a 4-atom Mn cluster on bare GaAs(110), unreacted with the surface | HSE06+D3(BJ)//r²SCAN+rVV10 (remark: the same calculation in r2SCAN+rVV10 missed its lab check; an atom lies within the surface; may include a change of the surface itself; rests on an intact structure that is metastable against reacting with the surface; its magnetic state differs between methods; the flat form isn't level) | energy of the heaped or upright form less the flat-lying form -0.27 eV